First-principles data

When Au$_\text{Pd}$ in MgPd$_2$Pt (space group P4/mmm) (1-in-16 replacement) is calculated with r²SCAN, the a-axis length is 3.964 angstrom, the c is 3.885 angstrom, the average distance from the dopant site to its 12 nearest neighbors is 2.803 angstrom and the relative change in volume per atom is 0.528 %.

We ran optB88-vdW on Nb$_2$S$_8$TaW (space group P$\bar{6}$m2) and found that its average DOS within approximately ±0.4 eV of the Fermi level is 0.532 states/eV per atom.

We ran optPBE-vdW on the CaF$_6$Mn(100) surface (space group C2/m) (7.8 Å thick film) and found that its EA is 6.17 eV.

We ran rev-vdW-DF2 on CoRuSi$_2$Ta$_2$ (space group R$\bar{3}$m) and found that its average DOS within approximately ±0.4 eV of the Fermi level is 0.695 states/eV per atom.

We ran DFT-LDA on Al substituting for Pb (site 1 of 8) in Pb8S3Se3Te2 (space group Pm) (1 in 16) and found that its substitution energy is 0.06 eV.

We ran GGA-PBEsol on NiRh$_2$ (space group Pmmn) and found that its V/N is 12.6 Å3/atom.

When the Cl$_3$RbSn(100) surface (space group P2$_1$/m) (11.0 Å thick film) is calculated with PBEsol+D3, the EA is 2.42 eV.

When Ga substituting for Ge in Zr4Ni7Ge6 (space group Im-3m) (1 in 12) is calculated with r²SCAN, the substitution energy is 0.09 eV.

When Nb$_\text{Ti}$ in CFe$_3$Ti (space group Pm$\bar{3}$m) (1-in-8 replacement) is calculated with r2SCAN+rVV10, the substitution energy is 0.76 eV.

We ran GGA-PBEsol on Ga$_\text{Hf}$ in HfSi$_2$ (space group C2/c) (1-in-10 replacement) and found that its average DOS within approximately ±0.4 eV of the Fermi level is 0.259 states/eV per atom.

We ran GGA-PBEsol on the Pb$_3$S$_4$Sn(10$\bar{1}$0) surface (space group R$\bar{3}$m) (6.0 Å thick film) (remark: doubtful: the gap is so narrow that the bands may be crossed or inverted) and found that its computed min. direct gap is 0.135 eV.

We ran r²SCAN on the CsFI(110) surface (space group I4/mmm) (9.3 Å thick film) and found that its EA is 3.02 eV.

When a neutral Cl vacancy (site 1 of 2) in LiAg2BiCl6 (space group R3) (30-atom cell) is calculated with DSH, the computed HOMO-LUMO gap is 2.065 eV, the total spin magnetic moment of the cell is 1 μ_B and the highest spin magnetic moment among all atomic sites is 0.401 μ_B.

When neutral V$_\text{O}$ in BrCl$_2$OTa (space group C2/m) (relative to the pure elements, supercell of 30 atoms) is calculated with rVV10 (remark: doubtful), the formation enthalpy is 6.36 eV.

We ran optPBE-vdW on LuSi (space group P2$_1$/m) and found that its average DOS within approximately ±0.4 eV of the Fermi level is 0.473 states/eV per atom.

When Zn$_\text{Ge}$ in full-Heusler Co$_2$GeMn (1-in-8 replacement) is calculated with r²SCAN, the a-axis length is 5.679 angstrom, the average distance from the dopant site to its 8 nearest neighbors is 2.493 angstrom and the relative change in volume per atom is -0.327 %.